Computed values

SnZn2Cu4GeSe8 (C2) by PBEsol+D3(BJ) (remark: doubtful: it includes the strain energy of another functional's geometry) -> Cu2ZnSnSe4–Cu2ZnGeSe4 mixing energy (I-4 endmembers as reference) 2.972 meV atom⁻¹